First-principles data

Compound	Space group	Case	Method	Remark	Result
outward H diffusion at stepped Ru(10-15)	-	the weakest-bound atom of a 9.9 H atoms/nm² adlayer (10 per cell), others kept on the surface, from its most stable site 2.15–4.3 Å deep to its most stable site within 2.15 Å below the surface, tunnelling neglected	rev-vdW-DF2 + harmonic transition-state theory	not checked against measurements	base-10 logarithm of the rate constant in s⁻¹ at 200 °C 4.9; base-10 logarithm of the rate constant in s⁻¹ at 300 °C 6.3; base-10 logarithm of the rate constant in s⁻¹ at 400 °C 7.3
perfect crystal of fluorite NiSi2	-	stretched perpendicular to the (111) plane at 0 K, zero lateral and shear strain, smallest unit cell, which cannot slip, positive values tensile	PBEsol	-	normal stress at 18% strain 24.8 GPa; normal stress at 21% strain 26.2 GPa; normal stress at 24% strain 27.7 GPa; normal stress at 27% strain 29.0 GPa; normal stress at 30% strain 29.9 GPa; normal stress at 33% strain 30.6 GPa
amorphous In-Ga oxide (In:Ga = 1:5)	-	O atom (neighbours Ga at 1.88 Å (which has 4 O), Ga at 1.89 Å (5 O), Ga at 1.91 Å (5 O)), defect-free, quenched sample 5, 1 eV broadening, energy scale calibrated to ZnO's measured peak	r2SCAN with a full core hole	such values missed their lab check; a learned potential made the glass	rising-edge energy at 0.25 Mb in the O K-edge absorption spectrum 532.95 eV; center of mass of the O K-edge XAS spectrum between 528 and 548 eV 539.01 eV; E_peak of the O K-edge absorption (single peak) 534.7 eV
beta-gallium oxide	-	complex of a lithium substitutional on gallium and a fluorine substitutional on oxygen (Li_{Ga}–F_{O}), charge -1, on the O site with 3 Ga at 1.84 to 1.94 Å and the Ga site with 4 O at 1.84 to 1.87 Å, atom: O with 2 Ga at 1.78 to 1.84 Å and 1 Li at 1.84 Å, 1.8 Å from the defect	HSE06 ΔSCF on r2SCAN geometries	such values missed their lab check	O 1s core-level shift relative to the same site in the perfect crystal -1.72 eV; ΔEB(O 1s) relative to the perfect-crystal O site average -1.59 eV
rhombohedral perovskite lanthanum aluminate	-	complex of hydrogen at an interstitial site and a magnesium substitutional on aluminum (H_{i}–Mg_{Al}), charge -2, atom: O with 1 Al at 1.83 Å, 1 Mg at 2.06 Å and 4 La at 2.30 to 3.13 Å, 2.0 Å from the defect	PBEsol ΔSCF on r2SCAN geometries	such values missed their lab check	O 1s binding energy shift with respect to the pristine bulk -0.95 eV
amorphous In-Zn oxide (In:Zn = 1:2)	-	O atom (bonded to 4 Zn; 2.00 Å from the defect) at interstitial H (charge -1; as a hydroxyl; nearest metals Zn at 2.2 Å, In at 2.5 Å, Zn at 2.5 Å, Zn at 2.6 Å and Zn at 2.7 Å)	r2SCAN	not checked against measurements; a learned potential made the glass; it may ionize in a larger cell; metals trap two of the electrons, and in HSE06 such forms are almost never as stable as charge +1; includes a lasting rearrangement of the glass; without the cell's charged background, about 0.2 eV higher per unit of positive charge; with the core hole its sign may differ	initial-state ΔBE(O 1s) vs. the O mean in the defect-free film -0.17 eV; change in the atom's initial-state O 1s binding energy on introducing the defect 0.01 eV
bare Cu(100)	-	ordered monolayer of the thiol C6HF5S (R-SH → RS* + ½ H2, R = pentafluorophenyl), 2.63 molecules per nm², 1 per cell	rev-vdW-DF2	this kind of calculation missed its lab check; without the metal adatoms that real thiolates bind; such tilts were far too large	θ_tilt of the chains (vs surface normal) 4 deg
Si–N scission by OH⁻(aq) at SiF2-NH in cyclo-SiF2NH(SiH2NH)3 (Si3N4 cluster model)	-	3 extra explicit H2O, [etchant] = 1 M, associative pathway	r2SCAN-D4/SMD//B3LYP-D4	this method missed its lab check	ΔG of the reactant complex vs. separated reactants (25 °C) 24.4 kJ/mol; ΔG‡(TS1) vs. separated reactants (Si–O formation, 25 °C) 37.5 kJ/mol; free energy of intermediate 1 (adduct) at 25 °C with respect to the separated reactants 21.4 kJ/mol; Gibbs free energy of the second intermediate (adduct) relative to the separated reactants at 25 °C -44.9 kJ/mol; Int3 adduct free energy vs. free reactants (25 °C) 0.7 kJ/mol; relative Gibbs free energy of transition state 4 at 25 °C (Si–N bond cleavage and H transfer, separated reactants = 0) 7.9 kJ/mol
gas-phase dissociative electron attachment e⁻ + CrO2(OEt)2 → CrO2(OEt) + OEt⁻	-	-	B2GP-PLYP-D3(BJ)//ωB97X-D3(BJ)	not checked against measurements; the double hybrid and the other functionals disagree; spin-contaminated	thermodynamic threshold (T = 0 K) 4.22 eV
cubic BN (F-43m) with S at 6.25% of the N positions and a dopant density of 5.3 × 10²¹ /cm³	-	periodically doped with neutral impurities, r2SCAN cell parameters from before doping, excluding SOC	HSE06 on r2SCAN geometries	this method missed its lab check; the Fermi level is uncertain	Fermi level relative to the valence band maximum 6.282 eV
parallel-stacked WSi2N4 bilayer on the sliding path from AbBcBbA BcCaCcB to AbBcBbA CaAbAaC stacking	-	4 GPa pressure applied perpendicular to the layers, first letter is the lowest site, anion sites in capitals	rev-vdW-DF2	the same calculation in r2SCAN+rVV10 missed its lab check	shear domain wall width (Frenkel-Kontorova model) 5.03 nm
amorphous InGaZnO4 slab bearing 6.9 OH per square nanometer of surface	-	band of the antisymmetric Si-H stretch of SiH2 bonded to two O (one mode per cell) at the reacting site after the step O-SiH3* + H2O → O-SiH2(OH)* + H2 (earlier: SiH3(NiPr2) binds at O-H and loses NiPr2 as HNiPr2), 1.2 nm² supercell	r2SCAN+rVV10	such values missed their lab check in r2SCAN+rVV10; one small patch, and a learned potential made the glass; the product may have lower forms	harmonic vibrational frequency 2117 cm^-1; ν_anh (Morse estimate) 2039 cm^-1; harmonic wavenumber ν̃ of the deuterated analogue (D instead of H) 1524 cm^-1
isolated P atom on free-standing pristine single-layer 1H-WS2	-	in its as-landed position	HSE06-D3(BJ) on r2SCAN+rVV10 geometries	-	magnetic moment from the integrated net spin density 1 Bohr magnetons; theoretical Eg at Γ (81-atom periodic sheet) 1.19 eV
amorphous In-Zn-O with In:Zn = 2:1	-	Zn atom (bonded to 4 O at 1.92 to 2.04 Å), sample 5, generated by quenching, no defect introduced	LAK on r2SCAN geometries	such values missed their lab check; a learned potential made the glass	zinc-67 quadrupolar coupling C_Q 18.1 MHz
gaseous Mo(NMe2)	-	name: (dimethylamido)molybdenum	binary-encounter-Bethe (BEB) theory on Hartree-Fock orbitals with an ωB97M-V threshold	not checked against measurements	total electron ionization cross section at 8 eV 0.459 Å²; total electron ionization cross section at 10 eV 1.26 Å²; total electron ionization cross section at 12 eV 2.28 Å²
oxidation of the Si-Si bond in the silicon cluster model Si(SiH3)3-SiH3 by aqueous H2O2/HF	-	3 further explicit H2O molecules, [etchant] 1 M, preassociated, alternative path, one-step oxidation pathway	ωB97M-V/SMD//B3LYP-D4	this method missed its lab check	Gibbs free energy of activation ΔG‡ at 25 °C for the greatest climb from the reactants or any previously reached minimum 122.0 kJ/mol
dissociation of adsorbed H2O into adsorbed OH and H on F-precovered Rh(111) (11.9 F atoms per nm²)	-	1.01 nm² surface supercell	RPBE//rev-vdW-DF2	-	ETS − EIS, with the adsorbed reactant as initial state 2.57 eV; reverse activation barrier from the separately adsorbed products 0.45 eV; transition-state energy relative to the gas-phase reactant 1.81 eV; change in apparent activation energy relative to the clean surface, both measured from the gas phase 0.88 eV
MgZnO2	Pmc21, no. 26	rhodium substitutional on zinc (Rh_{Zn}), ordered alloy	DD-RSH-CAM	less sure for a partly filled d or f shell; the host's gap may be too wide	acceptor level (0/-) above Ev 5.61 eV; acceptor level (0/-) below Ec 0.12 eV
MgO (magnesium oxide)	-	complex of a magnesium monovacancy and a nitrogen substitutional on oxygen (V_{Mg}–N_{O}), charge 0, spin 1/2, about Cs symmetry, nucleus: Mg with 5 O at 1.96 to 2.14 Å and 1 N at 2.10 Å, 2.1 Å from the atom with the most spin	PBEsol on HSE06 geometries	this charge is never the stable one; the isotropic part lacks core polarization	²⁵Mg Fermi contact term a_iso 2.67 MHz; anisotropic ²⁵Mg hyperfine coupling constant b (A∥ = a + 2b) -1.17 MHz
the reactant complex of the gas-phase ligand exchange GaHF2 + BH3 → GaH2F + BH2F	-	singlet	r2SCAN-D4//ωB97X-D3(BJ)	not checked against measurements	ΔH_298 with respect to the isolated reactants -118.9 kJ/mol
siloxane-reconstructed bare α-quartz SiO2(0001) after addition of HCl at 0.7 nm⁻²	-	recoil ejection of Cl from the surface, outermost Cl coordinated to 1 Si of the surface, kicked straight out along the normal, lateral cell area 1.44 nm², 0 K	r2SCAN molecular dynamics	not checked against measurements	Eth for recoil ejection 5.99 eV; recoil threshold in units of the frozen-atom removal energy 1.19
antiparallel bilayer of GaSe-type AlS on GaS sliding from AbbA BaaB to AbbA CbbC stacking	-	anion positions in capital letters, lowest plane first, strained to remove the lattice mismatch	r2SCAN+rVV10	not checked against measurements	lattice constant 3.567 Å; biaxial strain Δa/a0 of the GaS sheet -0.27 %; biaxial strain of the GaSe-type AlS layer 0.27 %; change in the potential step ΔV = V(vacuum above) − V(vacuum below) 21.4 mV; switchable 2D polarization (half the absolute change in out-of-plane dipole moment per unit area) 0.095 pC/m; interlayer binding energy (in AbbA BaaB stacking) 14.98 meV/Å²
subsurface B_i beneath Al/Rh-terminated RhAl(110)	-	most stable subsurface site at depths of 2.15 to 4.3 Å, 1.3 B per nm²	rev-vdW-DF2	this method missed its lab check on pure metals	E_abs = E(host + B) − E(host) − [E(BH3, gas) − 3/2 E(H2, gas)] 2.11 eV; relative energy (on-surface boron taken as zero) 2.51 eV
bixbyite yttrium oxide	-	complex of a hafnium substitutional on yttrium and a fluorine substitutional on oxygen (Hf_{Y}–F_{O}), charge -1, spin 1/2, on the Y site with 6 O at a mean 2.28 Å, about C1 symmetry, nucleus: Hf with 5 O at 2.05 to 2.43 Å, part of the defect, 3.96 Å from the atom with the most spin	PBEsol on HSE06 geometries	hardly checked against measurements for such a metal; the isotropic part lacks core polarization	¹⁷⁷Hf Fermi contact hyperfine interaction -0.23 MHz; ¹⁷⁷Hf dipolar HFC A_dip (A∥ = A_iso + 2A_dip) 0.34 MHz